{"compound": "CoGa2", "space_group": "P4/mmm, #123", "method": "DFT (PBEsol)", "volume per atom [A^3/atom]": 14.7}
{"compound": "Hf3Zr3AuSb2", "space_group": "P-62m", "method": "PET-OMat-S (machine-learned potential)", "bulk elastic modulus [GPa]": 115}
{"compound": "B2 RuTi", "space_group": "Pm-3m, #221", "system": "As_Ti defect, 1 out of 16", "method": "hybrid DFT (HSE06)", "ΔE_sub [eV]": 0.77}
{"compound": "boron disulfide (BS2)", "space_group": "P2_1/c, #14", "system": "C_B defect (site 2 of 2), 1 out of 8", "method": "DFT (LDA)", "remark": "doubtful", "theoretical largest Eg near the Fermi energy [eV]": 0.960}
{"compound": "wurtzite CdTe", "space_group": "P63mc", "system": "(10-10) surface, 7.9 Å film", "method": "DFT (LDA)", "VBM depth below vacuum [eV]": 5.52, "experimental value": "CdTe (phase not stated): ionisation energy 5.78 eV (photothreshold)"}
{"compound": "CNNbTa", "space_group": "P3m1, #156", "method": "SCAN+rVV10", "DOS within ~0.4 eV of EF [states/eV per atom]": 0.364}
{"compound": "In2Mg5Sn2", "system": "(001) thin film, slab thickness of about 12 Å, surface indexed in the ordered cell", "method": "DFT (PBEsol)", "work function φ [eV]": 3.71}
{"compound": "AgAuSn", "space_group": "F-43m, #216", "system": "(110) facet, film 11.3 angstroms in thickness", "method": "mBEEF", "remark": "doubtful: it includes the strain energy of another functional's geometry", "surface formation energy [J/m2]": 0.69}
{"compound": "YPt2Al", "space_group": "R-3m", "system": "(11-20) surface, 4.3 Å film", "method": "MS-PBEl", "remark": "doubtful: it includes the strain energy of another functional's geometry", "surface formation energy [J/m2]": 1.50}
{"compound": "MoTaW4", "space_group": "P-3m1, #164", "method": "DFT (PBEsol)", "DOS within ~0.2 eV of EF [states/eV per atom]": 0.376, "G_Hill [GPa]": 140.9, "E_VRH [GPa]": 365.5, "elastic modulus C11 [GPa]": 479.7, "elastic modulus C12 [GPa]": 202.1, "elastic modulus C13 [GPa]": 214.4}
{"compound": "La2YScO6", "space_group": "R3", "method": "MACE-MPA-0 (machine-learned potential)", "formation enthalpy [eV atom⁻¹]": -3.59}
{"compound": "GeMg3N8Si4", "space_group": "C2, #5", "method": "r2SCANh", "theoretical largest Eg near the Fermi energy [eV]": 1.333, "theoretical gap between the highest occupied and lowest unoccupied levels [eV]": 0.810}
{"compound": "BiFS", "space_group": "P6_3mc, #186", "system": "V_F⁰ defect, calculated in a cell of 24 atoms", "method": "SCAN+rVV10", "remark": "doubtful", "net spin magnetization integrated over the cell [μ_B]": 0.111, "largest local magnetic moment (spin contribution) [μ_B]": 0.023}
{"compound": "tantalum diselenide (TaSe2)", "space_group": "R-3m, #166", "system": "2D slab, number of layers: 3", "method": "HSEsol", "DOS within ~0.2 eV of EF [states/eV per atom]": 0.467}
{"compound": "lithium antimonate (LiSbO3)", "space_group": "R-3c, #167", "system": "(11-20) facet, film 7.8 angstroms in thickness", "method": "DFT (r2SCAN)", "surface formation energy [J/m2]": 1.68}
{"compound": "CaSrTe4", "space_group": "P4/nbm, #125", "method": "hybrid DFT (HSE06)", "theoretical largest Eg near the Fermi energy [eV]": 0.787, "theoretical gap between the highest occupied and lowest unoccupied levels [eV]": 0.787}
{"compound": "IrB", "space_group": "P4/nmm", "system": "(100) surface, 4.3 Å film", "method": "DFT (r2SCAN)", "⟨dNN⟩ [Å]": 2.018, "slab thickness between the outermost nuclei [Å]": 2.767, "closest atom–atom distance [Å]": 1.975}
{"compound": "NiV2F12", "space_group": "P-1", "system": "sheet, 2 layers", "method": "r2SCAN+rVV10", "energy of cleavage [J/m2]": 0.26}
{"compound": "Co2NiPd2Pt5Cu6", "space_group": "P1", "method": "DFT (r2SCAN)", "DOS within ~0.4 eV of EF [states/eV per atom]": 0.721, "spin polarisation of the electronic states near the Fermi level [%]": -33.73, "largest local magnetic moment (spin contribution) [μ_B]": 2.151}
{"compound": "Br6KNaPb2", "space_group": "R3, #146", "system": "Na_Pb⁰ defect (site 1 of 2), vs. pure elements, 30 atoms/cell", "method": "SevenNet-l3i5 (machine-learned potential)", "energy of formation [eV]": -0.96}
{"compound": "HfSe3TeZr", "space_group": "C2/m, #12", "system": "2D slab, layer number N = 1", "method": "rVV10", "remark": "doubtful: differences from other cells or methods may come from unequal k-meshes, smearings or other settings", "energy of cleavage [J/m2]": 0.40}
{"compound": "AgAu4Ni", "space_group": "P4/mmm, #123", "system": "(101) facet, film 11.1 angstroms in thickness", "method": "DFT (r2SCAN)", "theoretical Eg [eV]": 0.00}
{"compound": "La2Y2BiSb", "space_group": "Imma", "method": "SevenNet-l3i5 (machine-learned potential)", "bulk elastic modulus [GPa]": 56}
{"compound": "Fe2Ni2PdPt", "space_group": "P4/mmm, #123", "method": "PET-OMat-S (machine-learned potential)", "bulk elastic modulus [GPa]": 159}